DFT results

formula, symmetry, system, theory, occupied surface-state level above the bulk VBM [eV], onset of empty surface states below the bulk CB edge [eV], mean in-plane tensile surface stress [N/m]
MgVO3, Cmcm, "(111) surface, ending in O over O and MgV", r²SCAN+U, 0.16, 0.41, 1.2
CrAlY₂O₆(1 1 3̄) surface, P2₁/c, "outermost layer O, subsurface 3 O", r²SCAN+U, 0.31, 1.01, 2.1